Calculated properties

[r2SCAN meta-GGA] Ti9Mg7N16 in P-42m: average volume per atom = 9.6 Å^3/atom
[r2SCAN meta-GGA] AlMgCaSiP in P3m1: clamped-ion permittivity ε∞ computed with the r2SCAN functional = 10.65
[r2SCAN meta-GGA] CaTe2 in Pnnm: average volume per atom = 37.2 Å^3/atom
[Boltzmann equation in the hybrid HSE06] ScHO in P21/c: coherence fraction κC/κL at 300 K (HSE06, BTE) = 1.14 %, lattice thermal conductivity anisotropy ratio κ_max/κ_min at 300 K (BTE, HSE06) = 2.08, HSE06 Boltzmann-transport lattice thermal conductivity κl along the poorest-conducting direction at 300 K = 18.07 W m⁻¹ K⁻¹, average phonon linewidth as a percentage of frequency at 300 K from a BTE calculation at the HSE06 level = 1.04 %, Tr(κph)/3 at 300 K at the HSE06 level = 28.2 W m⁻¹ K⁻¹
[r2SCAN meta-GGA] PtMgO3 in C2/m: mass density = 7.63 g/cm³, energy above the convex hull of competing phases = 73 meV atom⁻¹, cohesion energy = 4.70 eV per atom
[HSE06 hybrid DFT] Sn2CdMgO6 in R3: calculated bandgap = 3.54 eV
[r2SCAN+rVV10] In2SbTe in P4/mmm: magnetic moment = 0.00 μB/atom
[r2SCAN+rVV10] AlGa3Li2As2Te4 in P-4m2: K0 = 42 GPa
[HSE06 hybrid DFT] ThAgKS3 in Cmcm: calculated bandgap = 3.35 eV
[r2SCAN meta-GGA] Ni11O12 in P-3m1: ΔEf = -1.12 eV per atom
[r2SCAN meta-GGA] Ba2H3I in P-3m1: shear modulus = 17 GPa, modulus of elasticity = 42 GPa
[r2SCAN meta-GGA] BeLi2GeS4 in I-4: ΔEf = -1.09 eV per atom